First-principles data

crystal & system & theory & remark & shortest S_ads–Al_surf bond distance [Å] & largest change in S-C bond length on adsorption [Å] & largest change in S-H bond length on adsorption [Å] \\
\hline
EtSH adsorbed on amorphous Al2O3 with 7.2 F per nm² & coverage 0.90 per nm², intact & r²SCAN+rVV10 & one small patch, and a learned potential made the glass; the surface is metastable, as it has a lower form; a bond of the surface opens & 2.44 & 0.010 & 0.010 \\